Calculated properties

- CsV4C4 (space group Cmmm): DFT-r2SCAN ρ_calc 4.54 g cm⁻³, decomposition energy (negative if stable) 290 meV per atom, cohesive energy 5.78 eV/atom, D(EF) 0.58 per eV per atom